La₅ON₄ (space group I4/m) / DFT-PBEsol / volume: 17.8 Å³ per atom
Hg₄Cd₃₀Te (space group P3) / r²SCAN+rVV10 / formation energy: -0.01 eV per atom
Ti₂CoPd₅ (space group Pmmm), (112) face / DFT (r2SCAN) / work function: 4.82 eV
Ag₃AlF₆ (silver hexafluoroaluminate) (space group C2/m) / DFT (r2SCAN) / formation energy: -2.27 eV per atom